Computed values

formula; space group; case; method; result
TlAgSe; Pnma; (100) surface, ending in half a plane of Tl over AgSe, AgSe and 2 Tl, from the bulk band edges; HSE06; E_vac − E_VBM 4.3 eV
ordered Mg0.125Zn0.875O; Cm; antisite magnesium on the zinc sublattice (Mg(Zn)), Wyckoff position 2a (0.58, 0, 0.67); DD-RSH-CAM; "transition level ε(2+/0) measured from the VBM 0.23 eV; transition level ε(2+/0) measured down from the CBM 4.14 eV"
Ba2BiFeSe5; Pnma; neutral selenium vacancy (V(Se)), 8d (0.06, 0.54, 0.69), Se-rich chemical potentials; r²SCAN+rVV10; formation energy E_f 2.2 eV
BiGaTeO6; P312; Te vacancy; HSE06; "transition level ε(2-/6-) measured from the VBM 1.41 eV; transition level ε(2-/6-) measured down from the CBM 2.17 eV"